Computed values

| compound | space group | theory | remark | highest-frequency Γ mode without LO–TO splitting [cm-1] |
|---|---|---|---|---|
| PtMg | P213 | PBEsol | without LO-TO splitting | 340 |